DFT (LDA) predicts that HgCN2 (P21/c) (remark: doubtful: it includes the strain energy of another functional's geometry) has an enthalpy of formation of 0.32 eV atom⁻¹. Experimentally, HgCN2 (phase not stated) has a formation enthalpy of 276 kJ/mol (298 K). MACE-MPA-0 (machine-learned potential) gives CsRbNa2ZrTiO6 (Amm2) an enthalpy of formation of -2.56 eV atom⁻¹. DFT-r2SCAN gives MgHg2Se2Te (Cmc2_1, No. 36) an enthalpy of formation of -0.61 eV atom⁻¹. RPA@r²SCAN predicts that WCo3In2 (P4/mmm, No. 123) has an enthalpy of formation of 0.19 eV atom⁻¹. DFT-r2SCAN predicts that CaMg2Se3 (P-3m1, No. 164) has an enthalpy of formation of -1.73 eV atom⁻¹. r²SCAN+D3(BJ)-ATM gives KYO2 (P6_3/mmc, No. 194) an enthalpy of formation of -3.07 eV atom⁻¹. DFT-r2SCAN gives SnCd2Hg2Se5 (I-4m2, No. 119) an enthalpy of formation of -0.41 eV atom⁻¹. r²SCAN+SOC gives K4Ca4BiAs3 (I4mm, No. 107) (remark: doubtful: it includes the strain energy of another functional's geometry) an enthalpy of formation of -0.99 eV atom⁻¹. DFT (LDA) gives Cs2Al2Sb2S (C2/m, No. 12) an enthalpy of formation of -0.73 eV atom⁻¹. vdW-DF3-opt2 gives RbAgTe (P-6m2, No. 187) an enthalpy of formation of -0.63 eV atom⁻¹. PET-OMat-S (machine-learned potential) gives Ba2FeLi (R3m, No. 160) (remark: not the ground state) an enthalpy of formation of 0.41 eV atom⁻¹. r²SCAN+rVV10 predicts that Mg3Cd2HgS6 (P3m1) has an enthalpy of formation of -1.17 eV atom⁻¹.